Computed values

When the point defect Se_S (site 5 of 8) in trigonal CdHg2Zn5S8 [No. 156] (1 in 24) is calculated with DFT (r2SCAN), the ΔE_sub is 0.24 eV.